We ran r²SCAN+rVV10 on Cs₂ZnSn₃Se₈ [P2₁2₁2₁] and found that its Sn 5p electron count per atom (filled states) is 2.1, its Se 4p electron count per atom (filled states) is 4.7 and its normalized first moment of the occupied Se 4p projected density of states about the VBM is -1.75 eV.

We ran r²SCAN on cubic double perovskite Ba₂ScOsO₆ and found that its Ba 5p electron count per atom (filled states) is 5.9, its normalized first moment of the occupied Ba 5p projected density of states about the VBM is -11.81 eV, its Sc 3d electron count per atom (filled states) is 1.3, its normalized first moment of the occupied Sc 3d projected density of states about the VBM is -4.06 eV, its Os 5d electron count per atom (filled states) is 5.3 and its normalized first moment of the occupied Os 5d projected density of states about the VBM is -4.60 eV.

We ran r²SCAN on Sr₂Ir₂Ga₃ [C2/m] and found that its Ir 5d electron count per atom (filled states) is 8.3, its occupied Ir 5d band center relative to the Fermi level is -2.48 eV, its Ga 4s electron count per atom (filled states) is 1.3, its occupied Ga 4s band center relative to the Fermi level is -6.63 eV, its Ga 4p electron count per atom (filled states) is 2.3 and its occupied Ga 4p band center relative to the Fermi level is -3.10 eV.

When KNp3O9 [P1] is calculated with r²SCAN+U, the O 2p electron count per atom (filled states) is 4.5 and the normalized first moment of the occupied O 2p projected density of states about the VBM is -2.94 eV.